Crystal, System, Functional, Remark, ¹⁷O C_Q [MHz], Quadrupolar asymmetry parameter η_Q
InGaZnO4 in a low-density amorphous state at 5.24 g/cm³, "O atom (bonded to 1 In, 1 Ga and 1 Zn; 3.60 Å from the defect) at an O vacancy (charge 0; the missing O was bonded to 1 In and 3 Zn; nearest metals Zn at 1.8 Å, In at 1.9 Å, Zn at 2.3 Å and Zn at 2.7 Å)", DFT (r2SCAN), such values missed their lab check; a learned potential made the glass, 4.76, 0.74